{"compound": "tetragonal LaRuSiH", "space_group": "P4/nmm", "method": "r2SCAN", "D_calc [g/cm³]": 6.55, "energy relative to competing phases [meV atom⁻¹]": 7, "E_coh per atom [eV per atom]": 5.17, "Fermi-level density of states [per eV per atom]": 0.29}
{"compound": "cubic NaYOsH6", "space_group": "F-43m", "method": "r2SCAN+rVV10", "D_calc [g/cm³]": 5.97, "energy relative to competing phases [meV atom⁻¹]": -103, "E_coh per atom [eV per atom]": 3.71}
{"compound": "rhombohedral Cs6AgSn8", "space_group": "R-3", "method": "r2SCAN+rVV10", "D_calc [g/cm³]": 4.49, "E_coh per atom [eV per atom]": 2.68, "Fermi-level density of states [per eV per atom]": 0.568}
{"compound": "Li2GeN2", "space_group": "I-42d", "method": "r2SCAN", "D_calc [g/cm³]": 3.82, "E_coh per atom [eV per atom]": 3.89}
{"compound": "orthorhombic CsSb2ClF6", "space_group": "Imm2", "method": "r2SCAN+rVV10", "D_calc [g/cm³]": 4.54, "energy relative to competing phases [meV atom⁻¹]": 12, "E_coh per atom [eV per atom]": 3.80}
{"compound": "monoclinic ordered Mg0.5Zn1.5TiO4", "space_group": "C2/m", "method": "r2SCAN", "D_calc [g/cm³]": 4.92, "energy relative to competing phases [meV atom⁻¹]": 20, "E_coh per atom [eV per atom]": 5.29}
{"compound": "tetragonal LaCu2N2", "space_group": "I-4m2", "system": "nonmagnetic calculation", "method": "r2SCAN", "D_calc [g/cm³]": 6.64, "E_coh per atom [eV per atom]": 4.62, "Fermi-level density of states [per eV per atom]": 0.835}
{"compound": "tetragonal SrMg2Al2", "space_group": "I4/mmm", "method": "PBEsol", "D_calc [g/cm³]": 2.54, "Fermi-level density of states [per eV per atom]": 0.49}
{"compound": "orthorhombic SrY2Te3Se3", "space_group": "Pmmn", "method": "r2SCAN+rVV10", "D_calc [g/cm³]": 5.98, "energy relative to competing phases [meV atom⁻¹]": 69, "E_coh per atom [eV per atom]": 4.53, "Fermi-level density of states [per eV per atom]": 0.14}
{"compound": "orthorhombic ZnCrMoO4", "space_group": "Imma", "method": "r2SCAN+U", "D_calc [g/cm³]": 5.90, "energy relative to competing phases [meV atom⁻¹]": 15}
{"compound": "NaOH", "space_group": "Imm2", "expt.": "NaOH (Cmcm): density 2.03 g/cm³, cohesive energy 999.75 kJ/mol (enthalpy of atomisation at 298.15 K)", "method": "r2SCAN", "D_calc [g/cm³]": 2.27, "energy relative to competing phases [meV atom⁻¹]": 41, "E_coh per atom [eV per atom]": 3.48}
{"compound": "tetragonal Pb2SbTe", "space_group": "P4/mmm", "method": "r2SCAN", "D_calc [g/cm³]": 8.29, "E_coh per atom [eV per atom]": 2.81, "Fermi-level density of states [per eV per atom]": 0.505}